When Zr<sub>Nb</sub> in Heusler NbNi<sub>2</sub>Al (site fraction 1/8) is calculated with PET-OMat-S (machine-learned potential), the substitution energy E<sub>sub</sub> is -0.82 eV.

We ran PBEsol+D3(BJ) on Si<sub>C</sub> in cubic diamond (C) (site fraction 1/54) (remark: doubtful: it includes the strain energy of another functional's geometry) and found that its substitution energy E<sub>sub</sub> is 4.35 eV.

When Ga<sub>Al</sub> in fluorite-type PtAl<sub>2</sub> (No. 225) (site fraction 1/16) is calculated with PET-OMat-S (machine-learned potential), the substitution energy E<sub>sub</sub> is 0.42 eV.

When Zr<sub>Ta</sub> in TaP (No. 187) (biaxial ε<sub>∥</sub> = -1.2% on (0001), doping level 1/18) is calculated with PET-OMat-S (machine-learned potential), the substitution energy E<sub>sub</sub> is -0.53 eV.